## Sn5S2SeTe2 (C2/m)
r²SCAN results
ΔEf: -0.32 eV per atom

## PtFePdNi (P2/m, no. 10)
PBEsol+SOC results
theoretical band gap Eg: 0.00 eV

## VRuCoSi3 (Pmm2, no. 25)
PET-OMat-S (machine-learned potential) results
mean atomic volume: 14.3 A^3/atom

## 6H-zinc sulfide (P63mc, no. 186), +3% uniaxial strain along [11-20], other dimensions held
PBEsol results
CBM effective mass: 0.16 m_e
measured: unstrained ZnS (phase not stated): electron mass 0.28 m_e (at Γ)